First-principles data

| Crystal | System | Method | Remark | Result |
|---|---|---|---|---|
| the Σ53 (6-41)[11-2] symmetric tilt grain boundary in diamond-cubic Si | - | DFT (r2SCAN) | not checked against measurements; may depend on the cell's size | work of separation of the interface 2.87 J/m2 |
| bcc W(001)/O/bcc W(001) junction with 8.3 O atoms per nm² | bottom-up layer sequence, 0° between close-packed rows | RPBE | the same calculation in r2SCAN missed its lab check; an idealized interface; the parted faces rebuild; a lower structure may exist | W_sep,min 3.25 J/m2 |
| the CsCl-type NiAl(110) / 3.4 Cl atoms per nm² / CsCl-type NiAl(110) junction | listed from the bottom up, close-packed rows parallel | RPBE | the same calculation in r2SCAN missed its lab check; an idealized interface; a lower structure may exist | W_sep,min 1.39 J/m2 |
| symmetric [1-100] tilt GB on the (22-41) plane in hcp Os | - | DFT (PBEsol) | not checked against measurements | work of separation of the interface 6.69 J/m2 |
| the Σ17 (223)[1-10] symmetric tilt grain boundary in rock-salt MgO | - | DFT (PBEsol) | not checked against measurements | work of separation of the interface 2.72 J/m2 |
| fcc Ir Σ5 (110)/(7-10)[001] ATGB | - | DFT (PBEsol) | not checked against measurements | work of separation of the interface 5.04 J/m2 |
| the Σ11 (332)[1-10] symmetric tilt grain boundary in bcc Fe | - | DFT (PBEsol) | not checked against measurements; the boundary has opposed moments; the cleaved cell has opposed moments | work of separation of the interface 4.91 J/m2 |
| the Σ9 (114)[1-10] symmetric tilt grain boundary in bcc Ta | - | RPBE | not checked against measurements; may depend on the cell's size | work of separation of the interface 3.86 J/m2 |